DFT results

elementary step CH$_2$CH* → CH$_2$C* + H* on the Si-terminated (011) surface of MnP-type RhSi (axes b < a < c) by r²SCAN+rVV10//rev-vdW-DF2 (remark: the same calculation in rev-vdW-DF2 missed its lab check) → barrier height from the adsorbed reactant to the transition state 1.34 eV
SiOH* dissociation to OH* + Si* at the (110) surface of molybdenum by r²SCAN+rVV10//rev-vdW-DF2 (remark: not checked against measurements) → Δ$_r$E for separately adsorbed species -0.31 eV
gas-phase dissociative electron attachment e⁻ + ZrCp(NMe2)2 → ZrCp(NMe2) + NMe2⁻ by PBE0-D3(BJ)//ωB97X-D3(BJ) (remark: not checked against measurements) → 0 K thermochemical threshold energy 3.28 eV
sinoite (disilicon dinitride oxide), H$_\text{i}$–V$_\text{Si}$, q = -2, S = 1/2, approximately C1 symmetry by DD-PBE0 on HSE06 geometries → N↑ − N↓ summed over all H atoms 0.00 electrons, N↑ − N↓ summed over all N atoms 0.96 electrons, N↑ − N↓ summed over all O atoms 0.01 electrons, N↑ − N↓ summed over all Si atoms 0.03 electrons